{"formula": "rubidium scandium plutonium telluride Rb2ScPuTe4", "sg": "P2/m", "xc": "r2SCAN+rVV10", "distance to the next valence band of its spin [eV]": 0.18}
{"formula": "PbCu2(TeO3)2Cl2", "sg": "P21", "xc": "DFT-r2SCAN", "distance to the next valence band of its spin [eV]": 0.00}